Calculated properties

borophosphosilicate glass with a 3:2:14 molar ratio of boron to phosphorus to silicon (model composition Si28B6P4O75), reaction Si-O + HCl → Si-Cl + H-O of one molecule with one Si-O bond, at one 1.61 Å bond picked as typical, with the attacked Si bonded to 4 O, and the leaving O to 2 Si at an angle of 147° to the bond; PBE0-D3(BJ) on r2SCAN+rVV10 geometries (remark: barely checked against measurements; the glass is a bond-switching model; probably about 0.2 eV too low, to judge by coupled cluster on molecules; the highest of 2 saddles); TS energy (relative to the isolated molecule and bare glass): 1.56 eV; E_act with respect to the molecule's most favorable state next to the bond: 1.94 eV
amorphous InZnO_x (In/Zn = 1/1), O atom (bonded to 2 In and 2 Zn at 1.98 to 2.19 Å), defect-free, quenched sample 6; r²SCAN (remark: such values missed their lab check; a learned potential made the glass); ¹⁷O quadrupole coupling C_Q (eQV_zz/h): 2.73 MHz; η (EFG): 0.43
diamond(111) with H on all top C atoms, one apiece, etch step (*C)3CH + OH(g) → (*C)3C• + H2O(g) (OH• taking H), 0.88 nm² cell; HSE06-D3(BJ)//r2SCAN+rVV10 (remark: this method missed its lab check on barriers; no saddle was found; semilocal DFT tends to lower or remove radicals' barriers); Ea,overall (largest rise from any state to a later one, incl. desorption): 0.30 eV
non-crystalline Si3N4 with surface concentrations [NH2] = 4.3 nm⁻² and [NH] = 4.3 nm⁻², etch step (*N)2(*NH)Si(NH2) + HF(g) + H2O(g) → (*N)(*NH)SiF(NH2) + *NH + H2O(g) (HF breaking the Si-N back bond (to *N), with H2O as the proton's relay), at the Si that starts bonded to N at 1.71, N at 1.71, N at 1.81 and N at 1.85 Å, whose 1.81 Å bond breaks, 1.16 nm² cell; r2SCAN+rVV10 (remark: its edge-sharing tetrahedra may be unusually reactive; one patch of a glass that a learned potential made; one site of one small amorphous model; the surface is metastable, as it has a lower form); ZPVE term in ΔEr (sep. reactants → sep. products): 0.17 eV
m-hafnium dioxide, Li at the Hf position (LiHf), charge -3, C1 symmetry; RPBE at r2SCAN's lattice; smallest bond length r(Li–O) at the defect centre: 1.944 angstrom
amorphous multicomponent oxide with In, Ga and Zn cations in a mole ratio of 5:1:6, In atom (bonded to 5 O and 1 H; to 5 O without the defect; 2.19 Å from the defect) at an O vacancy holding one H (charge -1; as H on metal; the missing O was bonded to 3 In and 1 Ga; nearest metals In at 2.2 Å, In at 2.6 Å, Ga at 2.7 Å, In at 2.8 Å and In at 3.3 Å); r²SCAN (remark: not checked against measurements; a learned potential made the glass; it may ionize in a larger cell; metals trap two of the electrons, and in HSE06 such forms are almost never as stable as charge +1; without the cell's charged background, about 0.2 eV higher per unit of positive charge; with the core hole its sign may differ); initial-state chemical shift of the In 1s binding energy from its mean in the defect-free film: -0.24 eV; initial-state chemical shift of the In 1s XPS binding energy from the same atom's defect-free value: -0.09 eV
uncovered (110) surface of GeO2 with the rutile structure, ordered monolayer of the sulfonic acid C6H6O3S (R-SO3H → RSO3* + H*, R = phenyl, H* on a surface anion), 3.74 molecules per nm², 2 per cell; rev-vdW-DF2 (remark: not checked against measurements; sensitive to the slab's thickness); energy of reaction per attached molecule starting from the unfunctionalised substrate and the gas (negative if downhill): -2.25 eV; area-normalised energy of reaction between the uncoated substrate and the vapour (negative when exothermic): -8.4 eV/nm²
α-cristobalite SiO2(101) with 4.9 Q³ silanols/nm², N atom (in Cl2H2NV; bonded to 2 H and V; donating an H bond to O) of the adsorbed product of the step O-VCl3* + NH3 → O-VCl2(NH2)* + HCl (earlier: VCl4 binds at O-H and loses Cl as HCl), coverage 0.61 per nm²; r2SCAN ΔSCF on r2SCAN+rVV10 geometries (remark: its lab check passed, but had no case like this; the product may have lower forms); EB(N 1s) (adsorbate-free surface E_vac = 0, calibrated to one experimental line): 404.07 eV
hydrogen interstitial (H_i) in amorphous In-Al oxide with In:Al = 2:1; DD-PBE0 (remark: a learned potential made the glass; not checked against measurements; leaves out levels buried in the valence band; some of its traps are shallow in r2SCAN, and may ionise in a larger cell); site-to-site scatter (1σ) of the occupied KS defect level, charge state -1, hydroxyl and two trapped electrons: 0.49 eV
As dangling bond with three Ga back bonds close to the interface of HfO2 on (110) GaAs, 1.2 Å into the GaAs from interface 2, the lower (110) face of GaAs against HfO2, total charge 0, reaction: As• + NH3 → As-NH2 + H; r²SCAN (remark: one path at one site in one model; the released atom ends up bonded, not free; more than one step, with one saddle converged; not checked against measurements); forward energy barrier: 2.26 eV
arsenic dangling bond backed by one indium and two gallium atoms in the vicinity of the Al2O3/In0.5Ga0.5As(110) interface, 1.0 Å into the In0.5Ga0.5As from interface 1, the upper (110) face of In0.5Ga0.5As against Al2O3, total charge 0, reaction: among the atoms of As• + HF, a step that breaks As-H and forms As-H; r2SCAN+rVV10 (remark: one path at one site in one model; not checked against measurements); relative energy of the final state (zero: separated neutral dangling bond and HF gas molecule): -1.94 eV
wurtzite gallium(III) nitride, Al–Cd defect pair (AlGa–CdGa), charge -1, atom: Cd with 4 N at 2.18 to 2.19 Å, part of the defect; r2SCAN ΔSCF (remark: such values missed their lab check, which had only other elements); Cd 3d core-level binding energy shift relative to substitutional Cd on the Ga site in charge state -1: 0.03 eV; initial-state term of ΔEB(Cd 3d) (reference: Cd on the Ga site, defect charge -1): 0.03 eV; core-hole screening contribution to the Cd 3d binding-energy shift with respect to substitutional Cd_Ga with charge -1: 0.00 eV
alpha-aluminium oxide in R-3c, Hf–Y defect pair (HfAl–YAl), charge 0, spin 1/2, about C3 symmetry, nucleus: O with 2 Al at 1.83 to 1.85 Å, 1 Hf at 2.14 Å and 1 Y at 2.28 Å, 2.14 Å from the atom with the most spin, mean of 3 alike; DD-PBE0 on HSE06 geometries; ¹⁷O A_iso: -6.23 MHz; ¹⁷O anisotropic HFCC A_aniso (A∥ = A_iso + 2A_aniso): -3.98 MHz; nuclear quadrupole coupling constant of ¹⁷O: -3.35 MHz; spin density integrated over the atom's Voronoi cell: 0.047 electrons
a shorted capacitor of polar (Pca21) Hf0.5Zr0.5O2 (001) between Ti-ended TiN(111) electrodes, 8 cation planes thick, ordered alloy, rock-salt TiN strained to fit the film, abrupt single-domain model, polarization counted from cubic fluorite, with Hf in place of all the outermost cations at its top interface, polarized toward the top interface, planes counted from the interface that the polarization points away from; r2SCAN+rVV10 (remark: not checked against measurements); out-of-plane polar displacement of cations relative to anions in cation layer 2: 0.28 angstrom; out-of-plane polar displacement of cations relative to anions in cation layer 3: 0.29 angstrom; out-of-plane polar displacement of cations relative to anions in cation layer 4: 0.29 angstrom; out-of-plane polar displacement of cations relative to anions in cation layer 5: 0.29 angstrom; out-of-plane polar displacement of cations relative to anions in cation layer 6: 0.29 angstrom; out-of-plane polar displacement of cations relative to anions in cation layer 7: 0.29 angstrom
zincblende SiGe in F-43m, P–vacancy defect pair (PSi–VSi), an ordered alloy, net spin 1 μB at charge 0 and 2 μB at charge -1; r²SCAN (remark: the spin is unsure; the same atoms are lower as another defect; such values missed their lab check); emission linewidth at 0 K for electron capture by the 0 charge state: 0.07 eV; full width at half maximum of the emission band at 0 K for hole capture at charge -1: 0.05 eV
trigonal diniobium nitride in P-31m, Pd at the Nb position (PdNb), rich limits set by the pure elements or spontaneous vacancies, ignoring other compounds; PBEsol on r2SCAN geometries (remark: not checked against measurements); defect formation energy of dissolved Pd, Nb-rich chemical potentials, bulk Pd reference: 2.40 eV; defect formation energy of dissolved Pd, N-rich chemical potentials, bulk Pd reference: 0.79 eV
orthorhombic Nb3B4 in Immm, (111) top surface, current along [1-10], single crystal with fully diffuse surfaces; r2SCAN + a Boltzmann size-effect model (remark: not checked against measurements; its bulk resistivity comes from a calculation that missed its lab check); resistivity at 295 K for a film thickness of 5 nm: 16.6 micro-ohm cm; resistivity at 295 K for a film thickness of 10 nm: 12.9 micro-ohm cm; resistivity at 295 K for a film thickness of 20 nm: 11.0 micro-ohm cm
SiHCl2 adsorbed on the I-precovered Si-terminated C54-TiSi2(111) surface (5.9 I/nm²), 1.36 nm² cell; rev-vdW-DF2 (remark: the surface itself rearranges; an adsorbed state may be short-lived; the layer has a lower arrangement that the search missed); Bader charge on the adsorbate (net): -0.13 e; adsorption-induced work function change: 0.08 eV; harmonic ν_max of the adsorbate: 2151 cm-1
c-boron nitride, Be–vacancy defect pair (BeB–VN), charge -1, spin 1/2, about Cs symmetry, nucleus: N with 3 B at 1.52 to 1.53 Å and 1 Be at 1.70 Å, 4.06 Å from the atom with the most spin; r2SCAN on HSE06 geometries (remark: in a test radical the isotropic part was over 25% off the all-electron value); isotropic part of the nitrogen-14 hyperfine tensor: 3.10 MHz; ¹⁴N anisotropic hyperfine constant b (A∥ = a + 2b): 0.66 MHz
rutile stannic oxide in P42/mnm, Sb–vacancy defect pair (SbSn–VSn), charge -2, spin 1/2, about C1 symmetry; PBEsol on HSE06 geometries (remark: not fully relaxed); spin population summed over all O atoms: 1.02 electrons; spin population summed over all Sb atoms: 0.00 electrons; spin population summed over all Sn atoms: -0.02 electrons
beta-gallia, Li–S defect pair (LiGa–SO), charge +1, spin 1/2, on the Ga site with 4 O at a mean 1.84 Å and the O site with 3 Ga at a mean 1.91 Å, about C1 symmetry, nucleus: O with 1 Li at 1.79 Å and 2 Ga at 1.79 to 1.84 Å, 2.78 Å from the atom with the most spin; HSE (remark: this charge is never the stable one); integrated p spin density inside the atomic PAW sphere: 0.026 electrons
a Si vacancy with added 2 H near the interface of HfSiO4 on Si(001), 3.1 Å into the Si from interface 1, the upper (001) face of Si against HfSiO4; HSE (remark: one site in one model; shallow levels aren't counted; includes a wider rearrangement of the stack); stable charge q for EV ≤ EF ≤ EC of Si: 0.00 e
amorphous MgSiO3, reaction Mg-O + NH3 → Mg-NH2 + H-O of one molecule with one Mg-O bond, at one 1.97 Å bond picked for a low transition state, with the attacked Mg bonded to 4 O, and the leaving O to 1 Si and 2 Mg at angles of 91° and 141° to the bond; PBE0-D3(BJ) on r2SCAN+rVV10 geometries (remark: barely checked against measurements; a learned potential made the glass; other bonds change too; probably about 0.2 eV too low, to judge by coupled cluster on molecules; the search is unsure in glasses with a metal; the attacked bond doesn't fully break); TS energy (relative to the isolated molecule and bare glass): 0.40 eV; E_act with respect to the molecule's most favorable state next to the bond: 1.45 eV
Ta(CH3O)2I3 + CH3OH → Ta(CH3O)3I2 + HI (gas-phase protonolysis); ωB97M-V//ωB97X-D3(BJ) (remark: this method missed its lab check on transition metals' reaction enthalpies); enthalpy change from reactants to products at 298 K: -28.6 kJ/mol; ΔG_rxn (100 °C, 1 bar): -24.9 kJ/mol; ΔG_rxn (200 °C, 1 bar): -24.1 kJ/mol; ΔG_rxn (300 °C, 1 bar): -23.4 kJ/mol; ΔG_rxn (400 °C, 1 bar): -22.9 kJ/mol
Si3N4/GaN structure with polar interfaces, N atom (bonded to 4 Si at 1.77 to 1.96 Å; 3.4 Å from the defect's centre; 3.6 Å into the amorphous Si3N4 from the interface at the Ga face (0001) of GaN) at an N vacancy (charge +3; 5.3 Å into the amorphous Si3N4 from the interface at the N face (000-1) of GaN) in a stack; PBEsol ΔSCF on HSE06 geometries (remark: atoms' shifts narrowly missed their lab check; one small model of the interface; includes a wider rearrangement of the stack); defect-induced shift in the N 1s binding energy of the same atom: 2.25 eV; N 1s binding-energy shift excluding final-state screening, vs. the same atom with no defect: 2.34 eV; final-state contribution to the N 1s core-level shift relative to the same atom without the defect: -0.09 eV
amorphous Ga-Zn oxide (Ga:Zn = 5:1), O atom (bonded to 2 Ga and 1 Zn; 2.67 Å from the defect) at an O vacancy (charge 0; the missing O was bonded to 2 Ga and 1 Zn; nearest metals Ga at 1.6 Å, Ga at 1.6 Å, Zn at 2.3 Å, Ga at 2.9 Å and Ga at 3.2 Å); r²SCAN (remark: not checked against measurements; a learned potential made the glass; with the core hole its sign may differ); initial-state chemical shift of the O 1s binding energy from its mean in the defect-free film: 0.07 eV; initial-state chemical shift of the O 1s XPS binding energy from the same atom's defect-free value: -0.03 eV
neutral hydrolysis of the B–O bond of the borosilicate glass model cluster B(OH)2–OSi(OH)3 in water, 4 further explicit waters, in pure water, associative path; ωB97M-V/SMD//B3LYP-D4 (remark: this method missed its lab check); electronic energy of the post-reaction complex with respect to the separated reactants: -55.3 kJ/mol
Cl-covered Pd(111) at a coverage of 1.3 Cl atoms/nm², starting from the clean surface, 0.79 nm² cell; r2SCAN+rVV10 (remark: its electronic state is in doubt; r2SCAN+rVV10's magnetism here may be an artefact); mean net atomic charge (Bader) before modification, surface Pd that gains 1 added Cl neighbors: -0.04 e; mean net atomic charge (Bader) after modification, surface Pd with 1 added Cl neighbours: 0.09 e; starting mean length of the surviving Pd–Pd back bonds at surface Pd to which 1 added Cl will be bonded: 2.754 angstrom; final mean length of surviving Pd–Pd back bonds at surface Pd coordinated by 1 added Cl: 2.775 angstrom
am-InGaZnO4 with a surface OH concentration of 6.9 per nm², Br atom (in Br2HOSn; bonded to Sn; one of 2 alike) of the adsorbed product of the step O-SnBr3* + H2O → O-SnBr2(OH)* + HBr (earlier: SnBr4 binds at O-H and loses Br as HBr), coverage 0.86 per nm²; r2SCAN ΔSCF on r2SCAN+rVV10 geometries (remark: its lab check passed, but had no case like this; one small patch, and a learned potential made the glass; the surface is metastable, as it has a lower form; the product may have lower forms); EB(Br 3d5/2) (adsorbate-free surface E_vac = 0, calibrated to one experimental line): 73.78 eV
the reaction SiFI2* → SiI2* + F* on Si-terminated ZrSi2(021) (axes c < a < b); rev-vdW-DF2; F-Si bond length in the transition state (breaking bond): 2.16 angstrom; imaginary frequency of the transition state (magnitude, rigid slab): 78 cm-1; total net Bader charge of the adsorbed species in the TS geometry: -0.86 e; zero-point energy contribution to the forward activation barrier: -0.04 eV
Ti_Si at the coincidence-site-lattice interface between Si-terminated CoSi2(111) and bilayer graphene, one solute atom per 1.10 nm², matched at 3:7 surface cells, rotated by 10.9°, graphene strained by 0.1% and 0.1%; rev-vdW-DF2 (remark: not checked against measurements; an idealized interface, with no sites tried inside the graphene); ΔE_seg for the lowest-energy segregation site, bulk CoSi2 substitutional reference (negative = attractive): -0.16 eV
zincblende gallium(III) phosphide in F-43m, Hf at the Ga position (HfGa), charge 0, spin 1/2, about D2 symmetry, nucleus: P with 3 Ga at 2.35 to 2.36 Å and 1 Hf at 2.49 Å, 2.49 Å from the atom with the most spin, mean of 4 alike; PBEsol on HSE06 geometries (remark: the isotropic part lacks core polarization; in a test radical the isotropic part was over 25% off the all-electron value); isotropic ³¹P hyperfine coupling constant: -32.9 MHz; dipolar ³¹P hyperfine coupling T (A∥ = A_iso + 2T): 0.80 MHz